Formula; Symmetry; Case; Theory; Remark; Result
tetragonal Ba2ScO3F; #129; -0.8% uniaxial strain parallel to [001]; DFT-PBEsol; -; "E(ε) − E(0) 0.346 meV per atom; axial stress under uniaxial loading (tensile positive) -0.857 GPa"
FeSi-type PtAl; -; +2.25% shear deformation between [110] and [001]; EAM (force field); -; "E(ε) − E(0) 0.491 meV per atom; shear stress τ 0.471 GPa"
rhombohedral CdGa4Bi4Te; #160; +3% equibiaxial strain in (11-20), other strain components zero; PET-OMat-S+D3(BJ) (machine-learned potential); -; "E(ε) − E(0) 16.24 meV per atom; average of the two in-plane principal stresses (tension taken as positive) 2.467 GPa"
Mg3BN3; P4/mmm; -1.2% uniaxial strain along [001]; MS0; -; "E(ε) − E(0) 1.473 meV per atom; axial stress under uniaxial loading (tensile positive) -3.373 GPa"
hexagonal NaBrF2; #194; -1.5% uniaxial strain parallel to [0001]; DFT (LDA); -; "E(ε) − E(0) 0.701 meV per atom; axial stress under uniaxial loading (tensile positive) -0.885 GPa"
tetragonal Al2CO (aluminium monoxycarbide); #115; +3% (001) biaxial strain; DFT-PBEsol; -; "E(ε) − E(0) 12.75 meV per atom; average of the two in-plane principal stresses (tension taken as positive) 6.153 GPa"
rhombohedral ordered Mg0.4Cd0.6Se; #166; +5.4% shear deformation between [1-100] and [11-20]; PET-OMAD-S (machine-learned potential); -; "E(ε) − E(0) 6.682 meV per atom; shear stress τ 1.844 GPa"
hexagonal La2Ni3Ge; #187; +1% equibiaxial strain in (0001), other strain components zero; MACE-MPA-0 (machine-learned potential); -; "E(ε) − E(0) 2.557 meV per atom; average of the two in-plane principal stresses (tension taken as positive) 1.975 GPa"
trigonal YAlN2; #156; -0.5% (10-10) biaxial strain; DFT-PBEsol; -; "E(ε) − E(0) 0.488 meV per atom; average of the two in-plane principal stresses (tension taken as positive) -1.038 GPa"
tetragonal CaCuTeF; #129; +1.5% (001) biaxial strain; SevenNet-0 (machine-learned potential); -; "E(ε) − E(0) 2.042 meV per atom; average of the two in-plane principal stresses (tension taken as positive) 1.087 GPa"
TiSn3S3Se5; P3m1; +0.8% uniaxial strain along [1-100]; optB88-vdW; -; "E(ε) − E(0) 0.138 meV per atom; axial stress under uniaxial loading (tensile positive) 0.663 GPa"
rhombohedral Sr2RuGa; #160; +0.75% (0001) biaxial strain; PET-MAD-S 1.6 (machine-learned potential); -; "E(ε) − E(0) 1.280 meV per atom; average of the two in-plane principal stresses (tension taken as positive) 0.790 GPa"
orthorhombic ordered In0.5Ga0.5S; #31; -0.8% uniaxial strain parallel to [010]; DFT-PBEsol; doubtful: it relaxed to a cell whose proportions differ from the given one's by over 8%; "E(ε) − E(0) 0.441 meV per atom; axial stress under uniaxial loading (tensile positive) -0.833 GPa"
cubic Ca3GaO; #221; +1.6% (001) biaxial strain; DFT (r2SCAN); doubtful: the k-mesh, or the interpolation on it, may be too coarse; "E(ε) − E(0) 3.185 meV per atom; average of the two in-plane principal stresses (tension taken as positive) 1.371 GPa"
cubic RbTaF6 (rubidium hexafluorotantalate(V)); #225; +3% uniaxial strain parallel to [111]; DFT (r2SCAN); -; "E(ε) − E(0) 0.215 meV per atom; axial stress under uniaxial loading (tensile positive) 0.093 GPa"
monoclinic ordered Hf0.5Zr0.5SSe; #8; +3% uniaxial strain parallel to [010]; r2SCAN+D3(BJ); -; "E(ε) − E(0) 8.044 meV per atom; axial stress under uniaxial loading (tensile positive) 3.517 GPa"
tetragonal TaPd2Ni; #123; -3.6% (001) biaxial strain; PET-OMat-S (machine-learned potential); -; "E(ε) − E(0) 29.47 meV per atom; average of the two in-plane principal stresses (tension taken as positive) -9.684 GPa"
trigonal BaV2PdO8; #147; +2% (11-20) biaxial strain; DFT (r2SCAN); -; "E(ε) − E(0) 3.430 meV per atom; average of the two in-plane principal stresses (tension taken as positive) 1.902 GPa"
monoclinic ordered Hf0.5Zr0.5S2; #12; -1.5% uniaxial strain parallel to [010]; rev-vdW-DF2; -; "E(ε) − E(0) 2.175 meV per atom; axial stress under uniaxial loading (tensile positive) -1.994 GPa"
zinc-blende ZnS; #216; +0.5% (111) biaxial strain; DFT (r2SCAN); -; "E(ε) − E(0) 0.412 meV per atom; average of the two in-plane principal stresses (tension taken as positive) 0.776 GPa"
CsBe4P3; P4/mmm; +2% uniaxial strain along [100]; DFT-PBEsol; -; "E(ε) − E(0) 2.860 meV per atom; axial stress under uniaxial loading (tensile positive) 2.762 GPa"
NaCl-type lanthanum monoxide; -; -1.5% (001) biaxial strain; CHGNet 0.3.0 (machine-learned potential); -; "E(ε) − E(0) 1.586 meV per atom; average of the two in-plane principal stresses (tension taken as positive) -0.997 GPa"
Hg4SiGe3Te4; P3m1; -2.25% biaxial strain in the (0001) plane, other dimensions held; hybrid DFT (HSE06); doubtful; E(ε) − E(0) 5.050 meV per atom
NaAg2ScCl6; R-3; -1% uniaxial strain along [1-100]; PET-OMat-S+D3(BJ) (machine-learned potential); -; "E(ε) − E(0) 0.191 meV per atom; axial stress under uniaxial loading (tensile positive) -0.279 GPa"